Computed values

Within PBEsol, TaWTi2Si4 in Pmm2 (+1% biaxial strain in the (100) plane) is found to have a unit-cell edge length a of 2.969 Å, a lattice constant b of 8.141 Å, a unit-cell edge length c of 4.948 Å, a density ρ of 7.952 g/cm^3, a mean nearest-neighbour (NN) spacing of 2.621 Å and a shortest Ti nearest-neighbour distance of 2.615 Å.
GeSi$_{2}$Sn in P-4m2 (+2% biaxial strain parallel to (001)) was studied in GFN1-xTB (tight binding), where its lowest zone-center optical phonon frequency (negative if imaginary) equals 47.52 cm⁻¹.